Simulation summary

r2SCAN predicts that Cu(Si) in 4H-carborundum in P63mc (at the h site of Si, total magnetic moment 3 μ_B for q = 0 and 2 μ_B for q = -1) has a mass-weighted atomic displacement between the relaxed 0 and -1 charge states of 0.74 amu^½ Å and a max. atomic displacement, 0/-1 of 0.06 Å. DD-r2SCAN predicts that Au(i) in α-quartz silicon dioxide (net spin moment: 1 μB for charge +2, 0 μB for charge +1) has a mass-weighted atomic displacement between the relaxed +2 and +1 charge states of 3.23 amu^½ Å and a max. atomic displacement, +2/+1 of 0.30 Å. r2SCAN gives Nb(Hf)–Vac(O) in monoclinic hafnium dioxide in P21/c (O sublattice position coordinated by 4 Hf atoms, mean separation 2.20 Å, total spin magnetization 1 μB (charge state 0), 2 μB (charge state -1)) a mass-weighted atomic displacement between the relaxed 0 and -1 charge states of 1.57 amu^½ Å and a max. atomic displacement, 0/-1 of 0.11 Å. HISS predicts that Zn on Si's site in beta-Si3N4 in P63/m (net spin 2 μB at charge 0 and 1 μB at charge -1) has a mass-weighted atomic displacement between the relaxed 0 and -1 charge states of 1.24 amu^½ Å and a max. atomic displacement, 0/-1 of 0.10 Å.